| formula | symmetry | system | method | remark | result |
|---|---|---|---|---|---|
| Ru2AgCu5 | P3m1 | - | PBEsol | - | density of states within about 0.2 eV of the Fermi level 0.808 states/eV per atom |
| CrPtAl | P63/mmc | - | LAK | not the ground state | density of states within about 0.2 eV of the Fermi level 0.604 states/eV per atom; spin polarisation near the Fermi level 31.85 %; largest spin moment on one atom 3.430 μB |
| L10 VRh | - | +1.12% shear strain between [110] and [001] | r²SCAN+SOC | - | density of states within about 0.2 eV of the Fermi level 1.041 states/eV per atom; mean Fermi velocity 4.513 10⁵ m/s; energy relative to the unstrained cell 0.688 meV/atom; shear stress 1.432 GPa |
| SbBPAs | No. 160 | - | HSE06 | - | density of states within about 0.2 eV of the Fermi level 0.189 states/eV per atom; mean Fermi velocity 15.45 10⁵ m/s |
| TiW2Mn intermetallic | No. 129 | +2.4% biaxial strain in the (001) plane | vdW-DF | - | density of states within about 0.2 eV of the Fermi level 0.603 states/eV per atom |
| Gd3Pt2AuIn3 intermetallic | No. 189 | - | HSEsol | - | density of states within about 0.2 eV of the Fermi level 0.411 states/eV per atom; spin polarisation near the Fermi level -18.90 %; largest spin moment on one atom 7.106 μB |
| FeCo4Al5 intermetallic | No. 123 | - | PBEsol | - | density of states within about 0.2 eV of the Fermi level 0.495 states/eV per atom; spin polarisation near the Fermi level -30.53 %; largest spin moment on one atom 0.393 μB |
| Ba3Al2In4 intermetallic | No. 12 | on the lattice of Sr3Al2In4 | HSEsol | - | density of states within about 0.2 eV of the Fermi level 0.346 states/eV per atom |
| CaCuO2 (calcium copper oxide) | No. 123 | - | LDA (VWN) | - | density of states within about 0.2 eV of the Fermi level 0.178 states/eV per atom; mean Fermi velocity 6.635 10⁵ m/s |
| Pd2Au2Al intermetallic | No. 139 | - | AM05+SOC | - | density of states within about 0.2 eV of the Fermi level 0.310 states/eV per atom |
| VNi | P4/mmm | +1% uniaxial strain along [001] | HSE06 | - | density of states within about 0.2 eV of the Fermi level 0.506 states/eV per atom; mean Fermi velocity 6.270 10⁵ m/s |
| YbCo2Ga2 intermetallic | No. 139 | -2% biaxial strain in the (001) plane | LDA | - | density of states within about 0.2 eV of the Fermi level 0.669 states/eV per atom; energy relative to the unstrained cell 1.452 meV/atom; mean in-plane stress, positive in tension -0.837 GPa |
| FeMo | P4/nmm | - | r2SCAN | not the ground state | density of states within about 0.2 eV of the Fermi level 0.644 states/eV per atom; mean Fermi velocity 3.956 10⁵ m/s; spin polarisation near the Fermi level 13.82 %; largest spin moment on one atom 2.695 μB |
| ordered Ge0.75Sn0.25C | No. 6 | - | v2-sregTM | - | density of states within about 0.2 eV of the Fermi level 0.254 states/eV per atom |
| Hf6CuGa2 intermetallic | No. 189 | at 8 GPa | rMS-RPBEl | - | density of states within about 0.2 eV of the Fermi level 0.909 states/eV per atom |
| Nb2W2CN2 | No. 44 | - | r²SCAN+rVV10 | - | density of states within about 0.2 eV of the Fermi level 0.329 states/eV per atom |
| Ir7Hg intermetallic | No. 225 | on the lattice of Ir7In | r²SCAN+rVV10 | doubtful | density of states within about 0.2 eV of the Fermi level 0.960 states/eV per atom |
| Pb2Se3 (lead selenide) | No. 167 | - | vdW-DF-C09 | - | density of states within about 0.2 eV of the Fermi level 0.987 states/eV per atom |
| AuIn2 intermetallic | No. 225 | +1.5% biaxial strain in the (110) plane | TM | - | density of states within about 0.2 eV of the Fermi level 0.342 states/eV per atom; mean Fermi velocity 11.60 10⁵ m/s; energy relative to the unstrained cell 2.606 meV/atom; mean in-plane stress, positive in tension 1.422 GPa |
| MnNiAl2 intermetallic | No. 123 | - | SCAN | - | density of states within about 0.2 eV of the Fermi level 0.452 states/eV per atom; mean Fermi velocity 4.998 10⁵ m/s; spin polarisation near the Fermi level 7.62 %; largest spin moment on one atom 2.994 μB |
| ordered Ta0.8Nb0.2C | No. 87 | - | PBEsol | - | density of states within about 0.2 eV of the Fermi level 0.320 states/eV per atom |
| Zn2GaMg intermetallic | No. 51 | - | MS-PBEl | - | density of states within about 0.2 eV of the Fermi level 0.304 states/eV per atom |
| PtPdCdIn intermetallic | No. 47 | - | WC | - | density of states within about 0.2 eV of the Fermi level 0.400 states/eV per atom |
| WTa2S4Se2 | No. 187 | -4.5% biaxial strain in the (0001) plane, other dimensions held | rev-vdW-DF2 | - | density of states within about 0.2 eV of the Fermi level 0.550 states/eV per atom; energy relative to the unstrained cell 68.46 meV/atom; mean in-plane stress, positive in tension -13.15 GPa |